compound & symmetry & functional & remark & bulk modulus [GPa] \\
\hline
Ca$_{2}$BiSb$_{2}$ & No. 71 & MACE-MPA-0 (machine-learned potential) & - & 39 \\
Ca2InIO6 & R3 & SevenNet-0 (machine-learned potential) & - & 61 \\
In$_{3}$Al$_{2}$As$_{3}$P$_{2}$ & No. 160 & DFT-PBEsol & - & 66 \\
AlGa$_{3}$Se$_{4}$F$_{4}$ & No. 156 & PET-MAD-S 1.6+D3(BJ) (machine-learned potential) & - & 32 \\
Hf$_{6}$MoW$_{2}$Pd$_{3}$ & No. 65 & DFT-PBEsol & doubtful: it relaxed to a cell whose proportions differ from the given one's by over 8% & 173 \\
FeCu$_{4}$In & No. 216 & PET-OMat-S (machine-learned potential) & not the ground state & 111 \\
SnSi3 & P-6m2 & DFT-PBEsol & - & 74 \\
Ta2W2Mo & I4mm & EAM (force field) & - & 244 \\
Sr$_{2}$BiNbO$_{6}$ & No. 12 & MACE-MPA-0 (machine-learned potential) & - & 123 \\
CoPtNi & No. 44 & DFT-PBEsol & - & 247 \\
RbTlSn$_{2}$Cl$_{6}$ & No. 146 & DFT (r2SCAN) & doubtful: it relaxed to a cell whose proportions differ from the given one's by over 8% & 9 \\
SrZrAg$_{2}$Zn$_{2}$ & No. 164 & PET-OMAD-S (machine-learned potential) & - & 59 \\